Calculated properties

MgCrP2O7 (P-1), temperature: 600 by HSE (remark: without scattering by spins) -> lattice thermal conductivity in its best direction at 600 K by the Boltzmann equation in HSE06 3.35 W/(m K), mean lattice thermal conductivity with one isotope of each element at 600 K by the Boltzmann equation in HSE06 2.67 W/(m K), lattice thermal conductivity along a at 600 K by the Boltzmann equation in HSE06 2.59 W/(m K), lattice thermal conductivity along b at 600 K by the Boltzmann equation in HSE06 3.15 W/(m K), lattice thermal conductivity along c at 600 K by the Boltzmann equation in HSE06 2.17 W/(m K)
CdNa4Tl3 (P-4m2) by r2SCAN, from the Fermi surface -> mean plasma frequency 3.53 eV